DFT results

PBEsol (partly with r2SCAN force constants) + T-matrix and Boltzmann transport predicts that Al on Si's site in 4H-SiC [P63mc] (4H polytype, hexagonal (h) Si site, charge -1, no free-carrier scattering, 1e20 defects/cm³, averaged over directions) (remark: the same calculation in r2SCAN missed its lab check on dopants that give free carriers) has a lattice thermal conductivity at room temperature with defect scattering from the mass difference only of 425 W/(m·K).